First-principles data

Task: estimate the PBE result for B2 cobalt monoaluminide in Pm-3m, #221.
Answer: volume 12 Å³ per atom

Task: estimate the revPBE+D3(BJ) result for diindium monoxide in Pn-3m, #224.
Answer: lowest optical phonon at the zone centre (negative if imaginary) -86.83 cm⁻¹